Within PBEsol on HSE06 geometries, a C–vacancy defect pair (C_Si–v_Si) in alpha-quartz SiO₂ (charge -3, spin 1/2, about C1 symmetry, nucleus: Si with 4 O at 1.60 to 1.62 Å, part of the defect, 4.0 Å from the atom with the most spin) (remark: HSE06, which gave the structure, may spread the hole too far) is found to have a net unpaired spin inside the atomic Voronoi polyhedron of 0.000 electrons.
The removal of one surface atom as TiH(g) on TiN(100) + 8.4 H/nm² (adsorbed on the bare surface) (A = 0.71 nm² per surface cell) was studied in r2SCAN+rVV10 (remark: not checked against measurements; a rebuilt layer, which a real surface needn't reach; an upper bound), where its minimum removal energy over the sites sampled, any ligands coming from the surface equals 7.50 eV.
the pre-reaction complex of the gas-phase protolysis GaF₃ + HCOOH → Ga(HCOO)F₂ + HF (in the singlet electronic state) was studied in r2SCAN-D4//ωB97X-D3(BJ) (remark: not checked against measurements), where its H_rel (298 K, separated reactants as zero) equals -152.1 kJ mol⁻¹.
A Ga atom (bonded to 5 O; 3.87 Å from the defect) at an O vacancy (charge +2; the missing O was bonded to 1 In and 2 Ga; nearest metals In at 1.8 Å, Ga at 1.9 Å, Ga at 2.2 Å, Ga at 3.5 Å and Zn at 3.7 Å) in amorphous In-Ga-Zn oxide (In:Ga:Zn = 1:2:1) was studied in HSE06 on r2SCAN geometries (remark: such values missed their lab check; a learned potential made the glass; includes a lasting rearrangement of the glass), where its C_Q (e²qQ/h) of ⁷¹Ga equals 19.2 MHz.
A surface Ge atom (bonded to 3 Ge, and to Mo of the adsorbate; level with the adsorbate-free surface's top heavy atom) beside the adsorbed product of the step Ge-H* + MoO2Cl2 → Ge-MoO2Cl* + HCl on Ge(100)-(2×1), with one H on each dimer atom (coverage 0.78 per nm²) was studied in r2SCAN+rVV10 (remark: the product may have lower forms), where its minimum Ge–Ge bond length equals 2.45 Å, its d_max(Ge–Ge) equals 2.50 Å and its Ge–Mo bond length to the adsorbate equals 2.57 Å.
A substitutional Sc atom in c-Si (charge state +1, off-center Sc, free-carrier scattering neglected, defect concentration 1×10²⁰ cm⁻³) was studied in r2SCAN + T-matrix and Boltzmann transport (remark: this method missed its lab check on dopants that give free carriers; rough, as its electronic state depends on the k-points; rough, as an atom is too loosely held to be harmonic; sensitive to a small gap between the defect's levels), where its average defect scattering rate of 1 THz phonons from the force-constant difference alone equals 0.68 ns⁻¹, its average defect scattering rate of 1.5 THz phonons from the force-constant difference alone equals 6.2 ns⁻¹, its average defect scattering rate of 2 THz phonons from the force-constant difference alone equals 130 ns⁻¹, its average defect scattering rate of 3 THz phonons from the force-constant difference alone equals 130 ns⁻¹, its average defect scattering rate of 4 THz phonons from the force-constant difference alone equals 180 ns⁻¹ and its average defect scattering rate of 6 THz phonons from the force-constant difference alone equals 150 ns⁻¹.
trigonal La₂O₃ (space group P3̄m1) (A-type structure, in tension along [10-10], other stresses relaxed) was studied in RPBE, where its true stress at 15% tensile strain equals 6.17 GPa, its true stress at 17.5% tensile strain equals 7.24 GPa, its true stress at 20% tensile strain equals 8.16 GPa, its true stress at 22.5% tensile strain equals 8.82 GPa, its true stress at 25% tensile strain equals 9.00 GPa and its true stress at 27.5% tensile strain equals 8.73 GPa.
the protonolysis reaction In(CH₃)₃(g) + HI(g) → In(CH₃)₂I(g) + CH₄(g) was studied in transition-state theory with Eckart tunneling on ωB97M-V//ωB97X-D3(BJ) (remark: this method missed its lab check on rates), where its log10 of the high-pressure-limit rate constant (cm³ molecule⁻¹ s⁻¹) at 100 °C equals -16.1, its log10 of the high-pressure-limit rate constant (cm³ molecule⁻¹ s⁻¹) at 200 °C equals -15.6, its log10 of the high-pressure-limit rate constant (cm³ molecule⁻¹ s⁻¹) at 300 °C equals -15.2 and its log10 of the high-pressure-limit rate constant (cm³ molecule⁻¹ s⁻¹) at 400 °C equals -14.9.
Within DFT-r2SCAN, wurtzite GaN with 25% Sr and 25% Sn on the cation sublattice (σ = 0, Ga₂₄Sr₁₂Sn₁₂N₄₈ SQS (one configuration), homogeneous P reversal, wurtzite → h-BN-like → inverted wurtzite) (remark: not checked against measurements; a structure has almost no gap, so the k-mesh may be too coarse; an electronic state is unsure) is found to have an energy barrier to polarisation reversal, ΔEb of 280.9 meV per formula unit and an end-point energy difference of the switching path (final minus initial) at fixed dopant arrangement of -5.6 meV per formula unit.
heavily Zn-doped GaN (P6₃mc) at a doping level of 9.2×10²⁰ cm⁻³ (2.08% of Ga replaced) (periodic dopants in the neutral charge state, lattice vectors of the r2SCAN-relaxed undoped host, spin-orbit effects omitted) was studied in DFT-r2SCAN (remark: the same calculation in HSE06 missed its lab check), where its optical mass for E ∥ c in the rigid-band model of the undoped crystal at matched hole density equals 1.48 mₑ and its m*_opt ⊥ c (rigid-band model of the undoped host at the same hole density) equals 1.44 mₑ.
Within PBEsol + Boltzmann transport with electron-phonon scattering, orthorhombic CaSn (space group Cmcm) (c < a < b setting) (remark: the same calculation in r2SCAN missed its lab check on Hall coefficients for a constant mean free path) is found to have an ordinary RH at 295 K (H ∥ a, low-field limit, negative if electron-like) of -10.6 ×10⁻¹⁰ m³/C, a 295 K ordinary Hall coeff. (low field, B along b, − for electrons, + for holes) of 5.14 ×10⁻¹⁰ m³/C, an ordinary Hall resistivity per unit field ρH/B at 295 K for weak B along c (negative for electron-like conduction) of -0.377 ×10⁻¹⁰ m³/C, a 295 K ordinary Hall coeff. (low field, avg. over directions, − for electrons, + for holes) of -1.94 ×10⁻¹⁰ m³/C and a lattice-scattering-limited Hall mobility at 295 K based on averages over directions of 5.0 cm2/V·s.
Within DFT-r2SCAN, tin at the coincidence-lattice interface of molybdenum (110) with the titanium-terminated (111) face of TiN (1 solute per 0.98 nm², 14:13 surface unit cell match, twist angle 0.8°, TiN strain 0.2% and -2.7%) (remark: this method missed its lab check; an idealized interface, with no sites tried inside the TiN) is found to have a Rice-Wang change in cleavage work per impurity atom (negative when embrittling), impurity left on the TiN side of the cleaved interface of -0.86 eV and a solute-induced change in the work of separation per unit area, with the solute left on the TiN fracture surface of -0.14 J/m².
Interstitial helium at an intrinsic stacking fault on the (111) plane of cubic AlSb (space group F4̄3m) (charge state 0) was studied in r2SCAN (VASP) (remark: not checked against measurements), where its segregation energy for the most stable site in the planar fault, with negative values meaning binding equals -0.131 eV.
As replacing O in cubic MgO (space group Fm3̄m) (net charge -1 per defect, number density 1 x 10^20/cm^3, scattering by free charge carriers excluded) was studied in HSE06 (partly with r2SCAN force constants) + T-matrix and Boltzmann transport (remark: the same calculation in r2SCAN missed its lab check on dopants that give free carriers; the defect's scattering is probably a little low), where its suppression of the phonon thermal conductivity at 300 K equals 34 % and its excess thermal resistivity at 300 K equals 9.5 m K/kW.
the gas-phase insertion reaction of SiH₂ with HfF₄ giving Hf(SiH₂F)F₃ was studied in r2SCAN-D4//ωB97X-D3(BJ) (remark: the same calculation in ωB97M-V missed its lab check on activation energies), where its TS enthalpy at 298 K relative to separated reactants (singlet pathway, step 2 of 2) equals -124.6 kJ mol⁻¹.
Within RPBE//rev-vdW-DF2, RuO₄(g) + 4 HCHO(g) → Ru(s) + 4 CO₂(g) + 4 H₂(g) (remark: this method missed its lab check, putting depositions too far uphill) is found to have an electronic energy change of the reaction, ΔE of -7.38 eV, a Gibbs free energy of reaction at 200 °C and 1 bar partial pressure of each gas of -9.17 eV, a Gibbs free energy of reaction at 300 °C and 1 bar partial pressure of each gas of -9.46 eV and a Gibbs free energy of reaction at 400 °C and 1 bar partial pressure of each gas of -9.76 eV.
Within HISS, a C vacancy near the interface of SiO2 on 4H-SiC(11-20) (3.8 Å into the 4H-SiC from interface 2, at a site bonded to 4 Si, Fermi level at the VBM of 4H-SiC, against graphite) (remark: one site in one model; a nearby site is lower; a lower state of another sort isn't counted; not checked against measurements) is found to have an E_f (q = +1) of 3.29 eV.
NH₃ adsorbed on the Ir(211) surface was studied in detailed balance with unit sticking on optB88-vdW//rev-vdW-DF2 (remark: the same calculation in rev-vdW-DF2 missed its lab check on binding energies), where its log10(kd/s⁻¹) for desorption at 200 °C equals 1.3, its log10(kd/s⁻¹) for desorption at 300 °C equals 3.7 and its log10(kd/s⁻¹) for desorption at 400 °C equals 5.4.
Within scalar-relativistic PBE0, an isolated pair of neutral W and Os atoms (lowest electronic state found, relative to the separate atoms) (remark: not checked against measurements) is found to have an interatomic potential at 0.45 Å of 7413.2 eV, an interatomic potential at 0.5 Å of 5211.1 eV, an interatomic potential at 0.6 Å of 2626.7 eV, an interatomic potential at 0.7 Å of 1422.3 eV, an interatomic potential at 0.8 Å of 804.4 eV and an interatomic potential at 0.9 Å of 466.5 eV.
CHCHCHC adsorbed on Si-terminated HfSi(210) (axes b < c < a) was studied in rev-vdW-DF2 (remark: this method missed its lab check), where its energy of formation from CH₄(g) and H₂(g) equals 4.04 eV.
a (100)-cut slab of B1-ZnO (Fm-3m) with 6 cationic layers and vacuum on both sides (uncovered surfaces) was studied in r2SCAN+rVV10 (remark: the same calculation in HSE06 missed its lab check; the k-mesh can miss a band edge), where its bulk-referenced ionization potential (average of the two surfaces) equals 5.30 eV.
An In atom (bonded to 5 O at 2.10 to 2.27 Å) in InGaZnO₄ (amorphous) (defect-free quenched configuration #3) was studied in DFT-r2SCAN (remark: such values missed their lab check, which had only other elements; a learned potential made the glass), where its ¹¹⁵In C_Q equals 93 MHz and its asymmetry ηQ of the quadrupole coupling tensor equals 0.73.
the O₂ adsorption complex on clean Co(0001) (undissociated, 1.19 molecules/nm²) was studied in r2SCAN+rVV10 (remark: this method missed its lab check; a lower site may have been missed; at best metastable, as a reacted form is lower in r2SCAN+rVV10), where its adsorbate binding energy Eb (more negative = stronger binding) equals -1.97 eV.
Within transition-state theory on optB88-vdW//r2SCAN+rVV10 (no better than guessing on published processes), the initial uptake of tetrakis(ethylmethylamido)hafnium after the inhibitor 3-hexyne (100 Pa; a layer with a one-molecule gap in each cell wherever it stays) on Cu(111) (clean) vs. a-SiO₂ (4.1 OH nm⁻²) (precursor partial pressure 10 Pa) (remark: r2SCAN+rVV10 missed its lab check on sticking probabilities; first steps on ideal surfaces, not a film's selectivity; one patch of a glass that a learned potential made; the slab has a lower form; this approach missed its lab check on selectivity; uptake on Cu(111) is rough; uptake on SiO2 may be too high) is found to have a log10 of the uptake rate ratio of Cu(111) to SiO₂ at 150 °C of 0.0, a log10 of the uptake rate ratio of Cu(111) to SiO₂ at 250 °C of 0.0 and a log10 of the uptake rate ratio of Cu(111) to SiO₂ at 350 °C of -0.3.